Calculated properties

[r2SCAN+rVV10] cubic Mg₃CdTe₄ (#215), substitutional Ni on the Cd site, alloy with ordered site occupancies: QTAIM charge of the Ni atom with the defect in the +1 charge state = 0.45 e, QTAIM charge of the Ni atom with the defect in the 0 charge state = 0.52 e, QTAIM charge of the Ni atom with the defect in the -1 charge state = 0.28 e
[r2SCAN] inverse spinel Zn₂SnO₄ (#91), substitutional Ni on the Zn site, substitutional site 4a, coordination number 6 with O ligands, mean bond length at the site 2.13 Å: QTAIM charge of the Ni atom with the defect in the +2 charge state = 1.54 e, QTAIM charge of the Ni atom with the defect in the +1 charge state = 1.44 e, QTAIM charge of the Ni atom with the defect in the 0 charge state = 1.28 e